DFT results

[r2SCAN ΔSCF on r2SCAN+rVV10 geometries] silanol-terminated SiO2 (α-cristobalite, (101) face) with 4.9 single ≡Si–OH sites per nm², O atom (in C10H24N3O3W; bonded to O and C) of the adsorbed product of the step O-W(NtBu)2(NMe2)* + O3 → O-W(NtBu)2(NMeCH2-OOOH)* (earlier: W(NtBu)2(NMe2)2 binds at O-H and loses NMe2 as HNMe2), areal coverage of 0.61 per square nanometer (remark: not checked against measurements; the product may have lower forms): ΔBE_initial(O 1s) vs O bonded to O in gas-phase O3 = -0.57 eV